amorphous indium zinc oxide with an atomic In:Zn ratio of 1:2, O atom (neighbours Zn at 2.00 Å (which has 4 O), Zn at 2.01 Å (4 O), Zn at 2.06 Å (4 O), In at 2.06 Å (4 O); 2.26 Å from the defect) at an O vacancy (charge +2; the missing O was bonded to 2 In and 2 Zn; nearest metals Zn at 2.2 Å, In at 2.5 Å, In at 2.6 Å, Zn at 2.7 Å and Zn at 3.1 Å) | r²SCAN with half a core hole (remark: such values missed their lab check; a learned potential made the glass) | shift in the O K-edge absorption threshold with respect to the same atom without the defect: -0.69 eV | change in oxygen K-edge X-ray absorption centroid energy from that of the same atom without the defect: -0.44 eV
amorphous In-Ga-Zn oxide (In:Ga:Zn = 1:4:1), O atom (neighbours Ga at 1.93 Å (which has 4 O), Ga at 1.94 Å (4 O), In at 2.33 Å (5 O), In at 2.41 Å (5 O); 2.8 Å from the defect) at an O vacancy (charge +2; the missing O was bonded to 3 Ga; nearest metals Ga at 1.7 Å, Ga at 2.3 Å, Ga at 2.3 Å, Ga at 3.4 Å and Ga at 3.6 Å) | r²SCAN with half a core hole (remark: such values missed their lab check; a learned potential made the glass) | shift in the O K-edge absorption threshold with respect to the same atom without the defect: -0.50 eV | change in oxygen K-edge X-ray absorption centroid energy from that of the same atom without the defect: -0.62 eV
amorphous gallium zinc oxide with an atomic Ga:Zn ratio of 1:1, O atom (neighbours Ga at 1.80 Å (which has 4 O), Zn at 1.95 Å (4 O), Zn at 1.98 Å (4 O); 3.4 Å from the defect) at an O vacancy (charge 0; the missing O was bonded to 2 Ga and 1 Zn; nearest metals Ga at 1.5 Å, Ga at 1.7 Å, Zn at 2.5 Å, Ga at 3.5 Å and Ga at 3.8 Å) | r²SCAN with half a core hole (remark: such values missed their lab check; a learned potential made the glass) | shift in the O K-edge absorption threshold with respect to the same atom without the defect: -0.36 eV | change in oxygen K-edge X-ray absorption centroid energy from that of the same atom without the defect: 0.10 eV
amorphous indium gallium zinc oxide with an atomic ratio of In:Ga:Zn = 2:1:2, O atom (of a hydroxyl; neighbours Zn at 1.96 Å (which has 4 O), Zn at 2.01 Å (4 O), In at 2.28 Å (6 O); H at 0.981 Å; 0.98 Å from the defect) at interstitial H (charge +1; as a hydroxyl; nearest metals Zn at 2.5 Å, Zn at 2.5 Å, Ga at 2.5 Å, In at 2.7 Å and In at 3.2 Å) | r²SCAN with a full core hole (remark: such values missed their lab check; a learned potential made the glass) | shift in the O K-edge absorption threshold with respect to the same atom without the defect: 2.55 eV | change in oxygen K-edge X-ray absorption centroid energy from that of the same atom without the defect: 0.70 eV
amorphous indium zinc oxide with an atomic In:Zn ratio of 2:1, O atom (neighbours In at 2.11 Å (which has 5 O), In at 2.16 Å (5 O), In at 2.19 Å (6 O), In at 2.31 Å (6 O); 2.42 Å from the defect) at an O vacancy (charge 0; the missing O was bonded to 4 In; nearest metals In at 2.0 Å, In at 2.0 Å, In at 2.5 Å, In at 2.6 Å and In at 3.3 Å) | r²SCAN with a full core hole (remark: such values missed their lab check; a learned potential made the glass; it may ionize in a larger cell; includes a lasting rearrangement of the glass) | shift in the O K-edge absorption threshold with respect to the same atom without the defect: -0.29 eV | change in oxygen K-edge X-ray absorption centroid energy from that of the same atom without the defect: -0.16 eV
amorphous Ga-Zn oxide (Ga:Zn = 2:1), O atom (neighbours Ga at 1.85 Å (which has 4 O), Ga at 1.87 Å (4 O), Ga at 1.92 Å (4 O); 3.99 Å from the defect) at an O vacancy (charge +2; the missing O was bonded to 2 Ga and 1 Zn; nearest metals Ga at 2.1 Å, Zn at 2.1 Å, Ga at 2.5 Å, Zn at 2.8 Å and Ga at 3.1 Å) | r²SCAN with a full core hole (remark: such values missed their lab check; a learned potential made the glass; includes a lasting rearrangement of the glass) | shift in the O K-edge absorption threshold with respect to the same atom without the defect: 0.51 eV | change in oxygen K-edge X-ray absorption centroid energy from that of the same atom without the defect: 0.08 eV
amorphous gallium zinc oxide with an atomic Ga:Zn ratio of 5:1, O atom (neighbours Ga at 1.80 Å (which has 4 O), Ga at 1.84 Å (3 O); 2.34 Å from the defect) at an O vacancy (charge 0; the missing O was bonded to 3 Ga; nearest metals Ga at 1.2 Å, Ga at 1.7 Å, Ga at 2.6 Å, Ga at 3.1 Å and Ga at 3.1 Å) | LAK with a full core hole on r²SCAN geometries (remark: such values missed their lab check; a learned potential made the glass; includes a lasting rearrangement of the glass) | shift in the O K-edge absorption threshold with respect to the same atom without the defect: -1.14 eV | change in oxygen K-edge X-ray absorption centroid energy from that of the same atom without the defect: -0.52 eV
amorphous indium gallium zinc oxide with an atomic ratio of In:Ga:Zn = 2:1:1, O atom (neighbours Ga at 1.85 Å (which has 4 O), Zn at 1.99 Å (4 O), In at 2.07 Å (4 O); 2.1 Å from the defect) at an O vacancy (charge +2; the missing O was bonded to 2 In and 1 Zn; nearest metals In at 2.5 Å, In at 2.5 Å, Zn at 2.6 Å, Ga at 2.7 Å and Ga at 3.4 Å) | r²SCAN with a full core hole (remark: such values missed their lab check; a learned potential made the glass) | shift in the O K-edge absorption threshold with respect to the same atom without the defect: 0.16 eV | change in oxygen K-edge X-ray absorption centroid energy from that of the same atom without the defect: 0.46 eV
amorphous gallium zinc oxide with an atomic Ga:Zn ratio of 1:5, O atom (neighbours Zn at 1.93 Å (which has 4 O), Zn at 1.94 Å (4 O), Zn at 1.96 Å (4 O), Zn at 2.06 Å (5 O); 3.55 Å from the defect) at an O vacancy (charge 0; the missing O was bonded to 4 Zn; nearest metals Zn at 1.5 Å, Zn at 1.6 Å, Zn at 2.3 Å, Zn at 2.4 Å and Zn at 3.6 Å) | r²SCAN with half a core hole (remark: such values missed their lab check; a learned potential made the glass) | shift in the O K-edge absorption threshold with respect to the same atom without the defect: -0.22 eV | change in oxygen K-edge X-ray absorption centroid energy from that of the same atom without the defect: 0.21 eV
amorphous indium zinc oxide with an atomic In:Zn ratio of 5:1, O atom (neighbours Zn at 2.00 Å (which has 4 O), In at 2.03 Å (5 O), In at 2.23 Å (6 O), In at 2.39 Å (6 O); 2.11 Å from the defect) at an O vacancy (charge +2; the missing O was bonded to 4 In; nearest metals In at 1.8 Å, In at 2.4 Å, In at 2.9 Å, In at 3.0 Å and Zn at 3.2 Å) | r²SCAN with a full core hole (remark: such values missed their lab check; a learned potential made the glass) | shift in the O K-edge absorption threshold with respect to the same atom without the defect: -0.35 eV | change in oxygen K-edge X-ray absorption centroid energy from that of the same atom without the defect: -0.32 eV
amorphous In-Ga oxide (In:Ga = 1:2), O atom (neighbours Ga at 1.88 Å (which has 5 O), Ga at 2.01 Å (6 O), In at 2.17 Å (6 O), In at 2.34 Å (6 O); 2.69 Å from the defect) at an O vacancy (charge +2; the missing O was bonded to 1 In and 2 Ga; nearest metals Ga at 2.1 Å, In at 2.1 Å, Ga at 2.2 Å, Ga at 2.6 Å and Ga at 3.4 Å) | r²SCAN with half a core hole (remark: such values missed their lab check; a learned potential made the glass) | shift in the O K-edge absorption threshold with respect to the same atom without the defect: -0.11 eV | change in oxygen K-edge X-ray absorption centroid energy from that of the same atom without the defect: -0.49 eV
amorphous indium gallium zinc oxide with an atomic ratio of In:Ga:Zn = 4:2:3, O atom (of a hydroxyl; neighbours In at 2.17 Å (which has 5 O), In at 2.32 Å (6 O), In at 2.34 Å (6 O); H at 0.974 Å; 0.97 Å from the defect) at interstitial H (charge +1; as a hydroxyl; nearest metals Zn at 2.4 Å, In at 2.4 Å, In at 2.7 Å, In at 2.8 Å and In at 3.0 Å) | r²SCAN with a full core hole (remark: such values missed their lab check; a learned potential made the glass) | shift in the O K-edge absorption threshold with respect to the same atom without the defect: 1.94 eV | change in oxygen K-edge X-ray absorption centroid energy from that of the same atom without the defect: 1.10 eV